First-principles data

Compound; Symmetry; Functional; Bulk modulus B0 [GPa]
α-GaPO4; P3121; r2SCAN; 42
SrBi2; P21/m; r2SCAN+rVV10; 33
RhV2Se4; C2/m; r2SCAN; 79
RbAuPb2; Cmcm; r2SCAN; 24
holmium magnesium sulfide Ho4MgS7; Cm; r2SCAN+rVV10; 83
tantalum niobium gold carbide Ta2Nb2AuC3; P63/mmc; r2SCAN; 253
scandium telluride ScTe5; P-1; r2SCAN; 14
Ba-Mg-Zn compound BaMg3Zn2; P6/mmm; r2SCAN; 35